Simulation summary

- CsCl-type NpTe(110) slab, t_film = 15.7 Å: DFT-PBEsol E_surf 0.77 J/m^2
- PdAg4Zn5(101) slab (No. 123), t_film = 9.1 Å: DFT-HSE06 (remark: doubtful: it includes the strain energy of another functional's geometry) E_surf 1.15 J/m^2
- Ta5Fe(101) slab (No. 123), t_film = 12.1 Å: r²SCAN+rVV10 E_surf 3.22 J/m^2
- Au3Sb2(010) slab (No. 72), t_film = 5.7 Å: DFT-r2SCAN E_surf 0.52 J/m^2
- CrIr (P4/mmm), (101) surface, 10.7 Å film: WC (remark: doubtful: it includes the strain energy of another functional's geometry) E_surf 2.75 J/m^2
- BaSr2Zn(110) slab (No. 99), t_film = 11.4 Å: DFT-PBEsol E_surf 0.45 J/m^2
- Mn3Co5Ni2(110) slab (No. 123), t_film = 3.4 Å: PET-OMat-S (machine-learned potential) (remark: not the ground state) E_surf 2.24 J/m^2
- BaTlSb (P63mc), (11-20) surface, 9.7 Å film: r²SCAN+SOC (remark: doubtful: it includes the strain energy of another functional's geometry) E_surf 0.44 J/m^2